TaGeSi (Fdd2), using the MoGeSi cell parameters / r²SCAN / mean density of states in a window of roughly ±0.2 eV centred on EF 0.310 states/eV per atom / free-carrier plasma energy averaged over all directions 4.625 eV / direction-averaged resistivity scaling figure of merit (ρ0λ) 14.90 10⁻¹⁶ Ω m²
Al6ZnCuLa2 (P4mm) / WC / formation energy from the elements -0.47 eV atom⁻¹
GaAu2Ba (R-3m), using the BaCu2Ga cell parameters / r²SCAN (remark: doubtful) / intraband plasma frequency ωp (E ∥ c) 2.965 eV
cesium azide (R-3m) / HSE / calculated VBM–CBM gap 4.90 eV
CuBC4N4 (P-43m), -4.5% uniaxial strain along [001] / HSEsol / lowest ω_opt(Γ) (< 0 if imaginary) 84.15 1/cm
Ag2BeBr4 (I-42m) / PET-OMAD-S (machine-learned potential) / formation energy from the elements -0.70 eV atom⁻¹
PtNbSi2 (P4/nmm) / PET-OMat-S (machine-learned potential) / formation energy from the elements -0.49 eV atom⁻¹
half-Heusler BiCoHf / r²SCAN / lowest ω_opt(Γ) (< 0 if imaginary) 149.8 1/cm / isotropic average of the lattice thermal conductivity tensor at 300 K 20.98 W/(m·K) / isotopically pure lattice thermal conductivity κ_pure at 300 K, averaged over x, y and z 21.09 W/(m·K)
wolframite-type gallium niobate / GGA-PBEsol / calculated VBM–CBM gap 3.09 eV
Y3AlC (Pm-3m) / r²SCAN / formation energy from the elements -0.59 eV atom⁻¹
ordered In0.5Ga0.5N (R-3m), under 6 GPa / GGA-PBEsol / lowest ω_opt(Γ) (< 0 if imaginary) 137.2 1/cm / isotropic average of the lattice thermal conductivity tensor at 300 K 8.403 W/(m·K) / lattice thermal conductivity κ⊥ (normal to c) at 300 K 7.734 W/(m·K) / c-axis phonon thermal conductivity κph at T = 300 K 9.740 W/(m·K) / isotopically pure lattice thermal conductivity κ_pure at 300 K, averaged over x, y and z 8.425 W/(m·K)
ZnCaSi2N4 (I-4) / PET-OMAD-S+D3(BJ) (machine-learned potential) / formation energy from the elements -1.19 eV atom⁻¹
V2MoNbC2 (P4mm) / HSE / calculated VBM–CBM gap 0.00 eV
In2TlCsI4 (P2/m), uniaxial strain ε = +1% along [010] / r²SCAN / mean clamped-ion dielectric constant 4.710 / directionally averaged long-wavelength refractive index 2.170
cesium hexafluoroosmate(V) (R-3), uniaxial strain ε = +1.5% along [1-100] / r²SCAN+D3(BJ)-ATM / largest atomic spin magnetic moment 1.674 μ_B / strain energy Es 0.347 meV/atom / uniaxial stress (tension positive) 0.417 GPa
Co2VTiSb2 (P-4m2) / MACE-MPA-0 (machine-learned potential) / lowest ω_opt(Γ) (< 0 if imaginary) 108.0 1/cm